Simulation summary

## LaNi4Si (lanthanum nickel silicide) (space group Cmmm, orthorhombic)
DFT-PBEsol results
e-ph coupling constant: 0.370
electron MFP at room temperature: 4.838 nm

## TlInS (thallium indium sulfide) (space group Cmcm, orthorhombic), biaxial ε_∥ = -1.6%, (001) plane
hybrid DFT (HSE06) results
density of electronic states g(E) within roughly 0.2 eV on either side of the Fermi level: 0.128 states/eV per atom
ΔE vs. the undeformed cell: 3.393 meV atom⁻¹
mean in-plane stress σ_∥ (positive = tensile): -1.186 GPa

## MgZn3S2Se2 (space group Amm2, orthorhombic)
PET-OMAD-S (machine-learned potential) results
E_f: -0.9 eV/atom

## CsKNaAs (cesium potassium sodium arsenide) (space group P-3m1, trigonal), fixed CsKNaP cell
DFT-PBEsol results
remark: doubtful: it relaxed to a cell whose proportions differ from the given one's by over 8%
theoretical direct band gap: 0.384 eV

## ordered Cd0.625Hg0.375S (space group P3m1, trigonal), -3% equibiaxial strain in (0001), other strain components zero
hybrid DFT (HSE06) results
remark: without LO-TO splitting
ω_max(Γ): 322 cm⁻¹

## Ga2Al2PN3 (space group R3m, rhombohedral)
DFT (r2SCAN) results
ρ_calc: 4.309 g cm⁻³
mean NN distance: 1.978 Å
length of lattice vector a: 3.280 Å
unit cell dimension c: 33.05 Å
mean N-site bond distance (CN = 4): 1.968 Å

## HgZnSeTe (space group R3m, rhombohedral)
DFT-PBEsol results
cell volume per atom: 28 A^3/atom

## K4SiGeP4 (space group I222, orthorhombic), under uniaxial strain of +2% in the [001] direction, other dimensions fixed
DFT (r2SCAN) results
static dielectric constant ε_0: 10